DFT results

MgCu in Pm-3m, #221 by DFT (r2SCAN) -> E_f -0.06 eV atom⁻¹
BaCuPo2O7 in Ama2, #40 by DFT (r2SCAN) -> E_f -1.31 eV atom⁻¹
Ag2Cr3NbS8 in C2, #5 by DFT (r2SCAN) -> E_f -0.87 eV atom⁻¹
Cs4B2S5 in Cm, #8 by r²SCAN+rVV10 -> E_f -1.13 eV atom⁻¹
TlCeTe2 in R-3m, #166 by r²SCAN+rVV10 -> E_f -1.25 eV atom⁻¹
Li5InCl8 in F-43m, #216 by DFT (r2SCAN) -> E_f -1.83 eV atom⁻¹
Y4SiTeSe2 in P2/m, #10 by r²SCAN+rVV10 -> E_f -1.71 eV atom⁻¹
KAmSiSe4 in P21, #4 by r²SCAN+rVV10 -> E_f -1.29 eV atom⁻¹
V2MnIr2CuAl2 in P-4m2 by DFT (r2SCAN) -> E_f -0.54 eV atom⁻¹
Y2CoGe3 in Pmm2 by DFT (r2SCAN) -> E_f -0.65 eV atom⁻¹
CsAgPSe3 in P21/c, #14 by r²SCAN+rVV10 -> E_f -0.63 eV atom⁻¹
Ca3MgMnO6 in R-3c, #167 by r²SCAN+U -> E_f -2.93 eV atom⁻¹